With r²SCAN, we obtain for triclinic Cd₂SiGePAs₃ (#1) a density of 5.056 g/cm³, a mean distance to the nearest neighbour of 2.389 Å, a lattice constant a of 5.874 Å, a lattice constant b of 5.913 Å, a lattice constant c of 6.873 Å and a mean distance from the Cd site to its 4 nearest neighbours of 2.628 Å.

With GGA-PBEsol, we obtain for PoAlGaSe4 (I-4) an electron effective mass of 0.23 m_e.

With r²SCAN, we obtain for orthorhombic Hg₂Zn₃S₄Se (#44) a formation energy of -0.65 eV/atom.

With HISS, we obtain for tetragonal Ag₂CdVTe₄ (#121) (remark: doubtful: it relaxed to a cell whose proportions differ from the given one's by over 8%) a magnetic moment of 0.13 μB/atom.

Calculations on orthorhombic Zr₃InB₄ (#47) with r2SCAN+SOC yield a calculated band gap of 0.00 eV.

Calculations on cubic Ni₃Pb (#221) with revTPSS yield a volume of 13.0 Å³/atom.

Calculations on trigonal Zn₅CdTe₆ (#157) with GGA-PBEsol yield a hole mass (harmonic mean over directions) of 0.213 m_e, a shear modulus (Hill average) of 21.51 GPa, a Young's modulus (Hill average) of 56.18 GPa, a highest zone-centre vibration of the computed cell of 187.3 cm⁻¹, an energy of mixing from ZnTe and CdTe in the P63mc structure of 3.536 meV/atom and a Poisson's ratio (Hill average) of 0.306.

With GGA-PBEsol, we obtain for trigonal MgCd₂S₃ (#164) (-1.5% biaxial strain in the (0001) plane) (remark: without LO-TO splitting) a highest zone-center phonon of 326 cm-1.